First-principles data

Calculations on LaRhAl2 [Cmcm] with DFT (r2SCAN) yield a field gradient Vzz (La) of 10.5 ×10²¹ V/m², a field gradient's asymmetry (La) of 0.28, a quadrupole coupling size (La) of 52.2 MHz, a highest NQR line (La) of 11.1 MHz, a field gradient Vzz (Rh) of 14.7 ×10²¹ V/m² and a field gradient's asymmetry (Rh) of 0.20.

With DFT (r2SCAN), we obtain for Ti4Mn2Si5 [Ibam] a field gradient Vzz (Mn) of -5.04 ×10²¹ V/m², a field gradient's asymmetry (Mn) of 0.79, a quadrupole coupling size (Mn) of 40.2 MHz and a highest NQR line (Mn) of 11.0 MHz.